Simulation summary

Ba12RhPd5 [C2/m] by r2SCAN+rVV10 → E_form -0.38 eV per atom
Al0.933V0.067Sb [F-43m, cubic], disordered solid solution by r2SCAN+rVV10 → average Al–Sb bond length 2.67 Å, average V–Sb bond length 2.68 Å
FeIn(BO3)2 [R-3, rhombohedral], (2-1-16) slab, O termination above B, O, O, O, FeIn and O, from the bulk band edges by DFT-HSE06 → conduction band minimum below the vacuum level 4.12 eV
CaZr4(PO4)6 [R-3], (01-12) surface, ending in P over O by DFT-r2SCAN → specific surface energy 1.75 J/m2